{"compound": "Ba2In2Se5", "space_group": "Pbca", "method": "PBE0", "formation energy [eV per atom]": -1.48}